Formula & Symmetry & System & Theory & Substitution energy E_sub [eV] \\
\hline
NbW2Mo & F-43m & Ta substituting for W (next to 4 Mo and 4 W), 1 in 16 & r2SCAN+SOC & -0.2 \\